First-principles data

We ran Boltzmann equation in r²SCAN+U on Co$_{3}$Mn$_{7}$O$_{11}$ (space group P2$_{1}$) (temperature: 300) and found that its average frequency-normalised phonon broadening at 300 K from r2SCAN+U Boltzmann transport calculations is 2.58 % and its relative contribution of phonon coherences to the lattice thermal conductivity at 300 K (BTE, r2SCAN+U) is 18.37 %.